{"formula": "clean AlN(10-10)", "case": "surface N atom (bonded to H and 3 Al; level with the adsorbate-free surface's top heavy atom) beside reacted MeOH (split into CH3O (on Al) and H (on N)), adsorbed at a surface density of 1.08 × 10¹⁴ per cm²", "xc": "r²SCAN ΔSCF on r²SCAN+rVV10 geometries", "remark": "its lab check passed, but had no case like this; other products may be lower", "core-level N 1s binding energy (from the vacuum level of the adsorbate-free surface, calibrated to one measured line) [eV]": 402.16, "core-level N 1s binding-energy shift (relative to the substrate's own line) [eV]": 1.05, "initial-state part of the N 1s shift (relative to the substrate's own line) [eV]": 0.27, "final-state (screening) part of the N 1s shift (relative to the substrate's own line) [eV]": 0.78}
{"formula": "Si(100)-(2×1):H,NH2 with one of each on every dimer and all NH2 along the same edge of the row", "case": "surface N atom (bonded to 2 H, and to C of the adsorbate; donating an H bond to N; 0.9 Å above the adsorbate-free surface's top heavy atom) beside reacted CO (turned into CH2NO (with NH2 from the slab, on Si)), adsorbed at a surface density of 0.85 × 10¹⁴ per cm²", "xc": "HSE06 ΔSCF on r²SCAN+rVV10 geometries", "remark": "other products may be lower", "core-level N 1s binding energy (from the vacuum level of the adsorbate-free surface, calibrated to one measured line) [eV]": 403.56}